Simulation summary

AlN (space group P63mc), (01-12) surface, wurtzite structure, 18.3 Å slab, with a stepped cut in a cell of 6.21 × 7.96 Å at 67°, on one of the slab's two faces, for the Al atom 1.27 Å below the outermost atom / r2SCAN (remark: may depend on the slab's thickness) / Bader effective charge Q 2.37 e / nearest Al–N separation 1.756 Å
clean β-Si3N4(0001) surface, F atom (in CHF; bonded to C) of reacted CHF3 (split into CHF (on N) and 2 × F (on Si)), at a coverage of 0.67/nm² / HSE06 ΔSCF on r²SCAN+rVV10 geometries (remark: not checked against measurements; the surface is metastable, as it has a lower form; other products may be lower; less sure, as electrons probably drifted into a level that the hole pulls down) / chemical shift ΔE_b of the fluorine 1s binding energy relative to fluorine bonded to carbon in CHF3 vapour -0.67 eV
SiH3N(CH3)2* splitting into N(CH3)2* and SiH3* on the (112) facet of tetragonal MoSi2, Si-terminated, with 8.1 Cl per nm² preadsorbed, cell cross-section 1.24 nm^2 / rev-vdW-DF2 (remark: the layer has a lower arrangement that the search missed; the surface itself rearranges; the layer rearranges into a higher form than its reference, and a lower one may exist; may include a further rebuilding of the surface) / TS N···Si distance (bond cleavage) 2.36 Å / ν_imag of the transition state (magnitude, slab frozen) 202 1/cm / Bader charge on the adsorbate in the transition state (net) -0.39 e / change in forward activation energy on including zero-point energy 0.01 eV
[TaO(C3H2O4)(OH)3]²⁻(aq), distorted octahedral, singlet, ligand bound by 2 carboxyl O; ligand, in any protonation state: malonate / B3LYP-D4/C-PCM with no outer waters / shortest Ta–O(carboxyl) bond length 2.138 Å / d_max(Ta–O_carboxyl) 2.252 Å / r(Ta-oxo) 1.785 Å / min. bond length (Ta-OH) 1.984 Å / greatest tantalum–oxygen distance to coordinated OH⁻ 2.023 Å
luzonite Ga3AlAs4 (space group P-43m), Re on the Ga site, ordered phase of the alloy / G₀W₀@r²SCAN + r²SCAN relaxation energies (remark: spin-orbit coupling matters here, and is left out; less sure for a partly filled d or f shell; a charge may not be stable; not converged with the cell's size; not checked against measurements) / acceptor ionization energy (0/1−) 1.76 eV
Ta substituting for Al at the Σ9 (221)[1-10] symmetric tilt grain boundary in CsCl-type NiAl, 4.06 solute atoms per nm² / LAK + Landauer transport (remark: the same calculation in r2SCAN missed its lab check on pure metals' clean boundaries; a lower structure may exist; may not be converged) / solute contribution to the specific grain boundary resistance 0.33 fΩ m² / specific resistance (resistance × area) 1.51 fΩ m² / mean electron reflection probability 61.4 % / Landauer conductance divided by cross-sectional area 0.4076 ×10¹⁵ S/m²
layered hexagonal (held flat) ZnS, stress-free / r2SCAN (remark: not checked against measurements) / energy relative to the wurtzite phase 348.9 meV per formula unit
reaction Ir(MeCp)(chd)* → Ir(cyclo[C(CH2)CHCHCHCH])(chd)* + H* on Ir(211) precovered with 1.6 (MeCp) per nm², 1.82 nm² cell, chd: 1,3-cyclohexadiene / optB88-vdW//rev-vdW-DF2 (remark: the same calculation in rev-vdW-DF2 missed its lab check on clean surfaces' barriers) / apparent activation energy relative to the gas-phase reactant -2.15 eV / TS energy shift, covered minus clean surface, gas-referenced 1.06 eV
oxidation of SiF3-H at its Si-H bond by H2O2 with F⁻ ions in aqueous solution, stepwise oxidation by 1 molar preassociated etchant with 3 added explicit waters / DLPNO-CCSD(T)/CBS//B3LYP-D4 plus ωB97M-V/SMD solvation (remark: this method missed its lab check; no saddle was found, so a constrained structure stands in for it) / free energy of the Si–O bond-forming transition state TS1 relative to the isolated reactants at 25 °C 27.3 kJ mol⁻¹
gallium(III) nitride (GaN) (space group P6_3mc), Ca on Ga's site at the threading edge (a-type) dislocation, Burgers vector 1/3⟨11-20⟩, line along [0001], glide plane (1-100), core structure: 8 ring, one defect per 10.4 Å of line / r2SCAN (remark: this method missed its lab check in Si; the clean core has a lower form, which was corrected for; the core shifts or is rebuilt, so it depends on the defects' spacing) / binding energy to the dislocation (positive = attractive) at a Fermi level 0.5 eV above the VBM 3.21 eV / binding energy to the dislocation (positive = attractive) at a Fermi level 2.03 eV above the VBM 3.01 eV
gas-phase silylation Mo((CH3)3CN)2Cl2 + Si2H6 → Mo((CH3)3CN)2(SiH3)Cl + SiH3Cl / ωB97M-V//ωB97X-D3(BJ) / transmission coefficient κ (Eckart tunneling, highest TS, 100 °C) 1 / transmission coefficient κ (Eckart tunneling, highest TS, 200 °C) 1 / transmission coefficient κ (Eckart tunneling, highest TS, 300 °C) 1 / transmission coefficient κ (Eckart tunneling, highest TS, 400 °C) 1
BH(NiPr2) + H⁺ + 2e⁻ channel in the electron ionization of gas-phase BH2(NiPr2) / PBE0-D3(BJ)//ωB97X-D3(BJ) (remark: not checked against measurements) / thermochemical threshold at 0 K 17.95 eV
gas-phase protolysis ScCp2Cl + HI → ScCpClI + CpH / PBE0-D3(BJ)//ωB97X-D3(BJ) (remark: the same calculation in ωB97M-V missed its lab check on activation energies; the saddle lies below the separated products) / enthalpy of activation at 298 K (singlet pathway, from separated reactants) -7.4 kJ mol⁻¹
an extra Ca atom in amorphous In2O3, charge +2, mean over cells / HSE06 on r²SCAN geometries (remark: not checked against measurements; a learned potential made the glass) / barrier to diffuse 10 Å from its lowest-energy site 2.73 eV
amorphous InGaO_x (In/Ga = 1/1), Ga atom (bonded to 4 O; to 5 O without the defect; 2.53 Å from the defect) at an O vacancy with one H 4.3 Å away (charge -1; as H on metal; the missing O was bonded to 1 In and 2 Ga; the metals nearest to the vacant site are Ga at 1.6 Å, Ga at 1.7 Å, In at 1.8 Å, Ga at 2.7 Å and Ga at 4.2 Å) / r2SCAN (remark: such values missed their lab check; a learned potential made the glass; metals trap two of the electrons, and in HSE06 such forms are almost never as stable as charge +1) / C_Q(⁷¹Ga) -19.7 MHz / η_Q 0.61
amorphous InZnO_x (In/Zn = 2/1), In atom (bonded to 5 O; 3.52 Å from the defect) at an O vacancy holding one H (charge -1; as H on metal; the missing O was bonded to 3 In; nearest metals In at 1.8 Å, In at 2.0 Å, In at 3.0 Å, In at 3.5 Å and Zn at 3.5 Å) / r2SCAN (remark: not checked against measurements; a learned potential made the glass; it may ionize in a larger cell; metals trap two of the electrons, and in HSE06 such forms are almost never as stable as charge +1; includes a lasting rearrangement of the glass; without the cell's charged background, about 0.2 eV higher per unit of positive charge; with the core hole its sign may differ) / In 1s binding energy shift without final-state effects, relative to the In average in the defect-free film 0.32 eV / change in the atom's initial-state In 1s binding energy on introducing the defect 0.12 eV
zirconium mononitride (ZrN) (space group Fm-3m), Ir at an interstitial site / PBEsol on r²SCAN geometries (remark: not checked against measurements; it pushes an atom of N off its site) / E_sol(Ir) vs. bulk Ir 8.95 eV
GaSb (F-43m) with O on 3.12% of the Sb sites (5.5×10²⁰ cm⁻³), periodic array of neutral dopants, at the undoped r2SCAN+rVV10 lattice, site symmetry 3m, no spin-orbit coupling / LAK on r²SCAN geometries (remark: not checked against measurements; another form is close in energy, and other methods may prefer it; its carriers are neither clearly free nor bound; the conduction band edge is ill-defined) / doping-induced shift of the lowest level of the split conduction band edge -0.982 eV / spectral weight of the lowest CBM-derived level 28 % / dopant-induced shift of the second-lowest CBM sublevel 0.052 eV / spectral weight of the second-lowest level of the split conduction band edge 39 % / doping-induced shift of the third-lowest CBM sublevel 0.099 eV / spectral weight of the third-lowest level of the split bottom of the conduction band 14 %
out-diffusion of O at the γ-TiAl(110) surface terminated by Al, indices of the four-atom cell, the most weakly bound atom of an adsorbed layer of 10.2 O atoms/nm² (7 per cell), with the others left on the surface, from its most stable site 2.15 to 5 Å deep to that up to 2.15 Å deep / r²SCAN+rVV10 on rescaled rev-vdW-DF2 geometries (remark: not checked against measurements; the slab may have a lower magnetic state) / ZPE-uncorrected overall barrier 1.05 eV
In2O3 (Ia-3) doped with scandium to 4.8×10²⁰ cm⁻³ (1.56% of the indium sites), neutral impurity under periodic boundary conditions, site surrounded by 6 O, site-symmetry group 2, cell held at the undoped r2SCAN lattice, without spin-orbit coupling / TASK on r²SCAN geometries (remark: not checked against measurements; another form is close in energy, and other methods may prefer it) / number of itinerant carriers in the host bands per dopant 0.00
AlH(CH3)2 on η2-CuAl(001), Al/Cu termination, axes chosen so that b < c < a / RPBE//rev-vdW-DF2 (remark: the same calculation in rev-vdW-DF2 missed its lab check on binding energies) / ΔG of adsorption at 200 °C and a pressure of 10 Pa, harmonic adsorbate model 0.38 eV / ΔG of adsorption at 300 °C and a pressure of 10 Pa, harmonic adsorbate model 0.66 eV / ΔG of adsorption at 400 °C and a pressure of 10 Pa, harmonic adsorbate model 0.93 eV
the gas-phase silylation ZnCl2 + Si2Cl6 → Zn(SiCl3)Cl + SiCl4 / CCSD(T)//ωB97X-D3(BJ) (remark: not checked against measurements; its basis overbinds saddles with such heavy atoms, so the barrier is probably too low) / enthalpy of activation at 298 K (singlet pathway, from separated reactants) 156.3 kJ mol⁻¹
SiBr2CH3 on ZrSi2(021) (axes c < a < b), Si termination / rev-vdW-DF2 (remark: this method missed its lab check) / E_f (vs. CH4(g), SiH4(g), HBr(g), H2(g)) -2.68 eV
surface reaction cyclo[C(CH2CH3)CH(O)CHCHCH](ads) → EtCp(ads) + O(ads) on Rh(100) / r²SCAN+rVV10//rev-vdW-DF2 (remark: not checked against measurements) / reaction energy at infinite separation of the adsorbed species -0.81 eV
added Au atom in a-SiN:H (H content 20 at.%), charge state q = +1, electron chemical potential at midgap, average over the cells' most stable sites / DD-PBE0 on r²SCAN geometries (remark: not checked against measurements; the glass is a bond-switching model; the guest binds to a flaw of the glass in some cells) / E_sol (ref. free Au atom) -1.50 eV
H at an interstitial site in amorphous In-Ga-Zn oxide (In:Ga:Zn = 5:1:6 at. ratio), realization no. 2 of the 162-atom cell / HSE06 (relaxed in HSE06) + transition-state theory with r²SCAN prefactors (remark: a learned potential made the glass; the activation energy is too high, to judge by measurements) / log D_0 (base 10, D_0 in cm²/s) from the Arrhenius relation D = D_0 exp(-E_a/kT), q = +1, 100 to 400 °C -2.1
rhodium aluminide (RhAl) (space group Pm-3m), Y on the Rh site, chemical potentials bounded by the elemental phases or spontaneous vacancy formation, competing compounds not considered / optB86b-vdW on r²SCAN geometries (remark: not checked against measurements; may not be converged with the cell's size) / dissolution energy of Y from bulk Y (Rh-rich) 3.61 eV / dissolution energy of Y from bulk Y (Al-rich) 1.88 eV
indium gallium zinc oxide (ZnInGaO4) (space group R3m), Ca on the Zn site, modeled as ordered, uncharged defects at 1E20/cm³ / PBEsol (partly with r²SCAN force constants) + T-matrix and Boltzmann transport (remark: the same calculation in r2SCAN missed its lab check; the real, disordered material conducts heat much less well) / mean phonon-defect scattering rate at 0.5 THz (force-constant perturbation only) 0.037 ns⁻¹ / mean phonon-defect scattering rate at 1 THz (force-constant perturbation only) 0.63 ns⁻¹ / mean phonon-defect scattering rate at 1.5 THz (force-constant perturbation only) 5.3 ns⁻¹
hydroxylated wurtzite ZnO(0001), with 5.6 bridging OH per nm², In atom (in C2H7InNO; bonded to O and N, and to 2 O of the surface) of the adsorbed product of the step O-In(NMe2)2* + H2O → O-In(NMe2)(OH)* + HNMe2 (earlier: In(NMe2)3 monomer binds at O-H and loses NMe2 as HNMe2), coverage 0.92 per nm² / r²SCAN on r²SCAN+rVV10 geometries (remark: the slab has an unscreened polarization field; the product may have lower forms) / ground-state q_Bader(In) 1.76 e / atoms-in-molecules (AIM) charge on In with the core vacancy present and its charge counted 2.18 e / Bader electrons gained by the adsorbate upon core-hole creation (overestimates the charge transfer) 0.35
(OH + H)/Si(100)-(2×1) (one pair per dimer, all OH on one side of the row), surface Si atom (bonded to H and 2 Si, and to Br of the adsorbate; 1.6 Å below the adsorbate-free surface's top heavy atom) beside reacted Br2 (split into 2 × Br (on Si)), at a coverage of 0.85/nm² / r²SCAN ΔSCF on r²SCAN+rVV10 geometries (remark: its lab check passed, but had no case like this; the surface is metastable, as it has a lower form; other products may be lower) / Si 2p3/2 binding energy (referenced to the vacuum level of the adsorbate-free surface, calibrated to one measured line) 104.68 eV / Si 2p3/2 relative binding energy (substrate line set to zero) 1.11 eV / Si 2p3/2 core-level shift excluding final-state screening, relative to the same line of the substrate 0.80 eV / final-state term of ΔE_B(Si 2p3/2) relative to the substrate peak 0.31 eV
the aqueous cleavage of the Si-Ge bond of Si(OH)3-Ge(GeH3)3 (a cluster model of SiGe) by OH⁻, 3 further explicit waters, etchant at 1 mol/L, associative path / ωB97M-V/C-PCM//B3LYP-D4 (remark: this method missed its lab check; ωB97M-V's barriers for Ge and SiGe are far above those from measured etch rates) / activation free energy at 25 °C (largest rise from the reactants or any earlier minimum) 49.4 kJ mol⁻¹ / log10 of the reaction rate per bond in 1/s from the Eyring equation at 25 °C with 1 M etchant 4.1
ScAl (space group Pm-3m), He trapped at a vacancy of Sc / RPBE on rescaled r²SCAN geometries (remark: not checked against measurements) / log10 of the vacancy-to-host-atom ratio at which half of the helium is trapped at 100 °C -24.1 / log10 of the vacancy-to-host-atom ratio at which half of the helium is trapped at 400 °C -13.4 / log10 of the vacancy-to-host-atom ratio at which half of the helium is trapped at 800 °C -8.5